Calculated properties

DFT-HSE06 run on V_As + O near the Al2O3/In0.5Ga0.5As(001) interface with cation termination, d = 2.0 Å into In0.5Ga0.5As, measured from interface 1 (Al2O3 on the upper, cation-terminated (001) face of In0.5Ga0.5As) (remark: one site in one model; includes a wider rearrangement of the stack; not checked against measurements) finished: ΔE(passivation) with O2 molecules as the source or sink of atoms, for εF at midgap in In0.5Ga0.5As (negative values exothermic) = -2.94 eV, passivation reaction energy (negative if exothermic) from H2O, releasing H2 (Fermi level at mid-gap of In0.5Ga0.5As) = -0.33 eV
DFT-r2SCAN run on Si dangling bond (backed by two O and one Si) with added O near the interface of SiO2 on Si0.75Ge0.25(110) strained to Si, at a depth of 1.4 Å in amorphous SiO2 from interface 1 (remark: one site in one model; the site was built around H, so may be tight; a lower structure may be missing; the passivant also bonds to other atoms; not checked against measurements) finished: ΔE(passivation) with O2 molecules as the source or sink of atoms, for εF at midgap in Si0.75Ge0.25 (negative values exothermic) = -5.07 eV, passivation reaction energy (negative if exothermic) from H2O, releasing H2 (Fermi level at mid-gap of Si0.75Ge0.25) = -2.59 eV